Formula & Space group & Theory & avg. NN distance at the Zr site (12 neighbors) [Å] \\
\hline
Zr4InGa intermetallic & C2/m & DFT-r2SCAN & 3.141 \\